Crystal  Space group  Method  Result  measured
FeRh₂IrO₈  Cmmm, No. 65  r²SCAN+U  Ir–O nearest-neighbor distance 1.92 Å; Rh–O nearest-neighbor distance 1.95 Å; Fe–O nearest-neighbor distance 1.96 Å  -
KSb5S8  Pc  DFT-HSE06  calculated E_gap 2.2 eV  optical gap = 1.82 eV (crystalline)
CeMnPuO₆  P4₂nm, No. 102  r²SCAN+U  ⟨V_Bader⟩(Ce) 16.0 Å³; ⟨V_Bader⟩(Mn) 8.3 Å³; ⟨V_Bader⟩(Pu) 15.3 Å³; ⟨V_Bader⟩(O) 14.3 Å³  -
La2PtZn3Ge4  P-4m2  DFT-r2SCAN  Zn 3d PDOS per atom integrated over occupied states 9.9; EF-referenced center of mass of the occupied Zn 3d partial DOS -7.99 eV; Ge 4s PDOS per atom integrated over occupied states 1.5; EF-referenced center of mass of the occupied Ge 4s partial DOS -8.91 eV; Ge 4p PDOS per atom integrated over occupied states 3.2; EF-referenced center of mass of the occupied Ge 4p partial DOS -3.37 eV  -
NiSe₂Br  C2/m, No. 12  DFT-HSE06  calculated E_gap 0.0 eV  -
Gd₂GeO₅  P2₁/c, No. 14  DFT-r2SCAN  Ge 4p PDOS per atom integrated over occupied states 1.0; band center ε_4p − E_VBM of occupied Ge states -3.74 eV; O 2p PDOS per atom integrated over occupied states 4.9; band center ε_2p − E_VBM of occupied O states -1.94 eV  -
Y6InAs2Se3  C2/m  r²SCAN+rVV10  Y-4d N(EF) per eV per Y atom 0.42; In-5s N(EF) per eV per In atom 0.004; In-5p N(EF) per eV per In atom 0.37; As-4s N(EF) per eV per As atom 0.003; As-4p N(EF) per eV per As atom 0.065; Se-4p N(EF) per eV per Se atom 0.060  -
LiCa₂Fe₂N₃  C2/c, No. 15  r²SCAN shifted to the HSE06 gap  long-wavelength limit of the optical refractive index n∞ 2.85; high-frequency dielectric constant ε∞ 8.12; index of refraction at 589 nm 3.44; birefringence Δn at long wavelengths 0.521; birefringence Δn at 589 nm 1.021; lowest photon energy with direct absorption coefficient α_dir ≥ 1 μm⁻¹ 1.71 eV  -
K₄Sc₃PaS₈  R-3m, No. 166  DFT-r2SCAN  Sc–S nearest-neighbor distance 2.65 Å; Pa–S nearest-neighbor distance 2.74 Å; K–S nearest-neighbor distance 3.09 Å  -
Ba2LaInO5  Cmc21  DFT-r2SCAN  electron effective mass along a 0.42 m₀; electron effective mass along the b axis 0.45 m₀; me* along c 0.48 m₀  -
SrAg₂BSe₄  I222, No. 23  DFT-r2SCAN  electric field gradient Vzz at B 0.21 ×10²¹ V/m²; B-site field-gradient asymmetry parameter 0.46; abs(CQ) for B 0.206 MHz; position of the highest-frequency peak in the boron NQR spectrum 0.107 MHz; electric field gradient Vzz at Se -26.1 ×10²¹ V/m²; Se-site field-gradient asymmetry parameter 0.18  -
C₂₆H₃₄N₂O₄S₄  P-1, No. 2  r²SCAN+rVV10  mean net atomic charge of C from Bader analysis 0.14 e; mean net atomic charge of H from Bader analysis 0.04 e; mean net atomic charge of O from Bader analysis -1.19 e; mean net atomic charge of N from Bader analysis -0.59 e; mean net atomic charge of S from Bader analysis 0.21 e  -
Na6NiO4  Cc  r²SCAN+U  magnetization 0.16 T  -
ordered TlI₀.₇₅Br₀.₂₅  P2/c, No. 13  r²SCAN+rVV10  calculated E_gap 2.2 eV  -
Ca3Fe2Ge7  Cmmm  DFT-r2SCAN  Ca-3d N(EF) per eV per Ca atom 0.26; Fe-3d N(EF) per eV per Fe atom 1.14; Ge-4s N(EF) per eV per Ge atom 0.059; Ge-4p N(EF) per eV per Ge atom 0.34  -
Ag3PSe4  I-42m  r²SCAN+rVV10  ρ 5.64 g/cm3  -
MoFe4Ru  F-43m  DFT-r2SCAN  Drude plasma frequency 2.93 eV; r.m.s. Fermi speed 2.01 ×10⁵ m/s; interconnect figure of merit ρλ 15.1 ×10⁻¹⁶ Ω m²; charge-current spin polarization Pj 60 %  -
SrAt₂·2H₂O  C2/c, No. 15  r²SCAN shifted to the HSE06 gap+SOC  index of refraction at 589 nm approximately perpendicular to the bc-plane 2.17; n(589 nm) at 4° from c 2.20; n (E ∥ b, λ = 589 nm) 2.22  -
natrolite (Na₂Al₂Si₃O₁₀·2H₂O)  -  DFT-r2SCAN  energy spacing of the two uppermost valence bands 0.00 eV  -
C₆H₄Br₂S  P2₁/c, No. 14  DFT-HSE06  calculated direct gap Eg^dir 3.42 eV; calculated E_gap with SO coupling 3.41 eV  -
SrPd2AsH  Cmcm  DFT-r2SCAN  Re εr at 633 nm wavelength 2.8; imaginary part of the dielectric function at 633 nm 8.6  -
Y₂Au₂In₃  C2/m, No. 12  DFT-r2SCAN  ρλ along the worst axis 27.4 ×10⁻¹⁶ Ω m²  -
YPd₇Bi₂  I4/mmm, No. 139  DFT-r2SCAN  mean net atomic charge of Y from Bader analysis 1.74 e; mean net atomic charge of Pd from Bader analysis -0.40 e; mean net atomic charge of Bi from Bader analysis 0.52 e  -
RbLi₄Cu₃F₁₂  Im-3, No. 204  DFT-r2SCAN  interband ε2 at 3 eV 0.11; interband ε2 at 5 eV 2.6  -
L12 PuAl₃  -  DFT-r2SCAN  mean net atomic charge of Pu from Bader analysis 0.50 e; mean net atomic charge of Al from Bader analysis -0.17 e  -
ordered CdTe₀.₅Se₀.₅  P3m1, No. 156  r²SCAN+rVV10  electron band mass 0.11 m₀  -
Sr₂HgUS₅  Cmc2₁, No. 36  r²SCAN+rVV10  ΔE_hull 25 meV atom⁻¹; cohesive energy of the solid 4.65 eV/atom; ρ 5.81 g/cm3  -
Au₂SCl₂  P-1, No. 2  DFT-HSE06  calculated E_gap 0.5 eV  -
Sc₄Ni₂Al  P6₃/mmc, No. 194  DFT-r2SCAN  shear elastic modulus 36.2 GPa; elastic modulus 95.5 GPa; Poisson's ratio 0.32; ρ 4.22 g/cm3; bulk modulus under hydrostatic loading 88.4 GPa; universal anisotropic index 0.03  -
CoV₃(PO₄)₄  P1, No. 1  r²SCAN+U  P–O nearest-neighbor distance 1.49 Å; V–O nearest-neighbor distance 1.90 Å; Co–O nearest-neighbor distance 1.95 Å  -
Ti6RhPt5  C2/m  DFT-r2SCAN  ρλ along the worst axis 12.3 ×10⁻¹⁶ Ω m²  -
Sr₃Rh₇Ga₂  R-3m, No. 166  DFT-r2SCAN  Sr-4d N(EF) per eV per Sr atom 0.10; Rh-4d N(EF) per eV per Rh atom 0.49; Ga-4s N(EF) per eV per Ga atom 0.025; Ga-4p N(EF) per eV per Ga atom 0.12  -